First-principles data

| crystal | symmetry | system | theory | remark | result |
|---|---|---|---|---|---|
| InGaZnO4 (R3m) with Hf on 25% of the In sites (3.1×10²¹ cm⁻³) | - | crystal with Ga and Zn in separate layers, periodic array of neutral dopants, at the undoped r2SCAN lattice, no spin-orbit coupling | r²SCAN | the same calculation in HSE06 missed its lab check | Fermi level position with respect to the valence band edge (EF − Ev) 3.658 eV; energy upshift ΔE of the fundamental absorption edge 1.914 eV; electron Drude effective mass 0.707 m_0; ħω_p 2.45 eV |
| adlayer of RuCp on Al-terminated RuAl(100) | - | periodic surface cell of 1.07 square nanometres | r²SCAN+rVV10//rev-vdW-DF2 | not checked against measurements; at best metastable in rev-vdW-DF2; a forced packing, past saturation | E_form per adsorbate (mean, 4.7 nm⁻², reference states Ru(s), CH4(g), H2(g)) 6.58 eV |
| Si substituting for Ru at the metastable form of the coincidence interface of RuAl(110) with O-terminated α-quartz SiO2(0001) | - | substituting for Ru 0.9 Å from the interface plane, one solute atom per 1.26 nm², matched at 10:6 surface cells, rotated by 0°, SiO2 strained by 1.1% and -1% | r²SCAN | not checked against measurements; an idealized interface, with no sites tried inside the SiO2; the partner has distorted; the clean interface may be only metastable; may not be fully relaxed; the host has moments that may be an artifact; the interface was relaxed in a higher electronic state; the solute relaxes over 1 Å off that site | E_seg vs. substitutional solute in bulk RuAl (E_seg < 0: segregation favored) -2.73 eV |
| the gas-phase ion-pair formation e⁻ + BMe2(NH3) → BMe2⁻ + NH3⁺ + e⁻ | - | - | PBE0-D3(BJ)//ωB97X-D3(BJ) | not checked against measurements | thermodynamic energy threshold E_thr at 0 K 11.03 eV |
| ZrCu5 | F-43m | r2SCAN structure | HSE06 + Boltzmann transport with a constant mean free path | not checked against measurements | transverse Lorentz-force magnetoresistance Δρ/ρ (mean over three axes, B × MFP = 100 T nm) 0.87 %; transverse Lorentz-force magnetoresistance Δρ/ρ (mean over three axes, B × MFP = 1000 T nm) 30 %; longitudinal orbital MR ratio [ρ(B) − ρ(0)]/ρ(0) at Bℓ = 100 T nm, three-axis mean 0.61 %; longitudinal orbital MR ratio [ρ(B) − ρ(0)]/ρ(0) at Bℓ = 1000 T nm, three-axis mean 15 % |
| one Mo atom on free-standing monolayer 1H-MoSe2 with one Mo vacancy | - | - | r²SCAN+rVV10 | not checked against measurements; leaving the opening costs more | cross-layer diffusion barrier from the global-minimum site 7.68 eV |
| GaN | P63mc | As on N's site at the I2 stacking fault on (0001), charge 0 | HSE06 on r²SCAN geometries | not checked against measurements | E_seg at the site nearest the fault plane, negative for binding -0.124 eV |
| corundum (Al2O3) | - | O self-interstitial (O(i)), charge -2, atom: O with 4 Al at 1.86 to 1.94 Å and 3 O at 2.15 to 2.28 Å, part of the defect | r²SCAN ΔSCF | such values missed their lab check | O 1s BE shift vs. pristine crystal -2.05 eV; initial-state component of the oxygen 1s XPS chemical shift, referenced to the defect-free host -2.06 eV; screening contribution to the O 1s binding-energy shift with respect to the pristine crystal 0.01 eV |
| zinc-blende AlAs | F-43m | O on As's site next to interstitial H, charge 0, Cs symmetry, atom: the defect's O, with 3 Al and 1 H as neighbours | r²SCAN | further local modes may be missing | Einstein wavenumber ν̃_E in the stiffest direction with the remaining atoms held fixed 492 cm-1; Einstein-oscillator wavenumber ν̃_E for one atom vibrating along its second-stiffest axis in an otherwise rigid lattice 425 cm-1; single-atom vibrational frequency in the softest direction with all other atoms frozen 308 cm-1 |
| amorphous SiO2 with 4.1 OH per 100 Å² of surface | - | MoCl5 adsorbed on a full inhibitor layer of trimethoxy(propyl)silane (bound by Si(nPr)(OMe)3 + H* → SiC5H13O2* + CH4O; 2.8 per nm²), less one molecule per cell,, 1.45 nm² periodic slab model | transition-state theory on rev-vdW-DF2//r²SCAN+rVV10 | not checked against measurements; one patch of a glass that a learned potential made; the slab has a lower form; with estimated vibrations | molecular desorption activation energy from the local Arrhenius slope at 400 °C 0.94 eV; log10[k_des,mol (s⁻¹)] at 250 °C 8.9; log10[k_des,mol (s⁻¹)] at 400 °C 10.9; log10[k_des,mol (s⁻¹)] at 550 °C 12.2 |
| polar orthorhombic (Pca21) ZrO2 with S on 6.25% of the anion sites | - | fully relaxed Zr32O60S4 supercell | r²SCAN | - | tr(ε^S)/3 (static, relative) 29.5; κ along the long axis a (static, fixed strain) 24.7; low-frequency dielectric constant along [010], clamped cell 29.4; static relative permittivity εr along the polar c-axis at constant strain 34.3 |
| Ir | Fm-3m | free-standing (100) nanofilm (thickness 0.77 nm), thickness: 4 atomic layers, top-side adsorbate: ordered F at 6.7 atoms/nm², temperature: 300 K, transport direction: [001] | PBEsol on rescaled r²SCAN geometries | not checked against measurements | G_ball/W 15.6 G₀/nm; conductance per unit cross-section in the ballistic limit 1.58 ×10¹⁵ S/m²; Sharvin conductance per unit area relative to the bulk value 0.767; electrical conductivity normalized to the bulk value for the same constant relaxation time 0.425; ballistic conductance normalized to the clean-film value in the same crystallographic direction 0.705 |
| gaseous MoI2 | - | name: molybdenum diiodide | ωB97M-V//ωB97X-D3(BJ) | - | Mo 4d contribution to the hole orbital after ionisation without geometry relaxation 53 %; I 5p contribution to the hole orbital after ionisation without geometry relaxation 46 %; root-mean-square (RMS) radius of the orbital from which the electron is removed in vertical ionization 2.1 Å |
| interstitial O at the metastable form of the coincidence interface of Al-terminated θ-CuAl2(001) with Ta-terminated WC-type TaN(0001) | - | 1.08 nm² of interface per solute atom, surface cell ratio 3:15, relative rotation 15°, residual TaN strain 0.1% / -3.7% | PBEsol | the same calculation in r2SCAN missed its lab check; an idealized interface, with no sites tried inside the TaN; the clean interface may be only metastable; the conductor would break within itself first; the fracture surfaces are metastable | Rice-Wang embrittlement energy per solute atom, signed negative for embrittlers and positive for cohesion enhancers, solute ending up on the CuAl2 fracture surface -0.43 eV |
| the gas-phase dissociation Si(OH)2⁺ → Si(OH) + OH⁺ | - | - | ωB97M-V//ωB97X-D3(BJ) | not checked against measurements | E_diss at 0 K 9.27 eV |
| reaction of [Ga(H2O)6]³⁺ with C2H4N4 in water to yield [Ga(C2H4N4)(H2O)5]³⁺ and H2O | - | ligand, in any protonation state: 3-amino-1,2,4-triazole | PBE0-D3(BJ)/SMD//B3LYP-D4 with 12 explicit outer waters | the same calculation in ωB97M-V/SMD missed its lab check; the method's mean absolute error on like measurements is 2.2 log units | decadic logarithm of the complexation constant at 25 °C 4.9 |
| a-InGaZnO4 (low density, 5.53 g/cc) | - | O atom (bonded to 2 In and 2 Ga; 3.18 Å from the defect) at an O vacancy holding one H (charge -1; as H on metal; the missing O was bonded to 2 In and 1 Zn; nearest metals In at 2.0 Å, In at 2.1 Å, Zn at 2.7 Å, Zn at 3.5 Å and In at 3.6 Å) | r²SCAN | not checked against measurements; a learned potential made the glass; it may ionize in a larger cell; metals trap two of the electrons, and in HSE06 such forms are almost never as stable as charge +1; without the cell's charged background, about 0.2 eV higher per unit of positive charge; with the core hole its sign may differ | O 1s binding energy shift in the initial-state approximation, relative to the O mean in the pristine film 0.75 eV; ΔEB(O 1s, initial state) with respect to the same site in the defect-free cell 0.15 eV |
| β-Si3N4 | P63/m | N antisite on the Si site (N(Si)), charge -2, spin 1/2, about C1 symmetry, nucleus: Si with 4 N at 1.72 to 1.78 Å, 2.6 Å from the atom with the most spin | HSE06 | - | spin density integrated over the atom's Voronoi cell 0.009 electrons; site-projected net spin of p character (PAW sphere) 0.001 electrons; integrated d spin density inside the atomic PAW sphere 0.003 electrons |
| dissociation of gaseous GaCl into Ga and Cl atoms | - | - | B2GP-PLYP-D3(BJ)//ωB97X-D3(BJ) | not checked against measurements | BDE(0 K) 4.74 eV |
| a-SiCN:H (21 at.% H, Si46N32C26H28) | - | reaction Si-H + NH3 → Si-NH2 + H2 of one molecule with one Si-H bond, at one 1.49 Å bond picked for a low product, with the attacked Si bonded to 1 H, 2 N and 1 C, and the leaving H to 1 Si | r²SCAN on r²SCAN+rVV10 geometries | not checked against measurements; the glass is a bond-switching model; this glass's gap and easiest reactions may be those of defects | energy of the pre-reaction complex relative to the gas-phase molecule and the bare glass -0.15 eV |
| bcc-Mo(110)/B1-TiC(001)/bcc-Mo(110) trilayer with 4 atomic layers of TiC | - | layers named in order from the bottom, domain matching 7:5:7 in surface cells, strain within 2%, close-packed rows offset in azimuth by 9° then 9° relative to the preceding layer | r²SCAN | this method missed its lab check; an idealized interface | adhesion energy per unit area at the upper Mo/TiC interface 3.55 J/m² |
| monoclinic HfO2 | P21/c | Ti on Hf's site next to interstitial O, charge +2, atom: Ti with 8 O at 1.92 to 2.24 Å, part of the defect | r²SCAN ΔSCF | such values missed their lab check, which had only other elements | Ti 2p binding energy minus that of titanium substituting for hafnium in charge state 0 0.62 eV; initial-state Ti 2p binding-energy shift with respect to the Ti_Hf defect with charge 0 0.72 eV; final-state component of the Ti 2p CLS (vs. Ti_Hf with q = 0) -0.10 eV |
| elementary step Si(CH3)3(OH)* + * → Si(CH3)3* + OH* on Ru(0001) | - | - | rev-vdW-DF2 | not checked against measurements | ΔE_rxn (species adsorbed separately) 0.01 eV |
| otherwise H-saturated 4H-SiC(000-1) | - | reaction SiH2Cl2(g) → SiHCl2* + H* (dissociative adsorption) at two neighbouring top atoms (bare C and bare C), 0.98 nm² simulation cell | transition-state theory on RPBE//r²SCAN+rVV10 | r2SCAN+rVV10 missed its lab check on barriers; a spin crossing wasn't calculated; its electronic state is in doubt | base-10 logarithm of the per-site rate (s⁻¹, per free site) of barrier crossing from the gas at 1 Torr and 1100 °C 1.7; base-10 logarithm of the per-site rate (s⁻¹, per free site) of barrier crossing from the gas at 1 Torr and 1350 °C 2.0; base-10 logarithm of the per-site rate (s⁻¹, per free site) of barrier crossing from the gas at 1 Torr and 1600 °C 2.2 |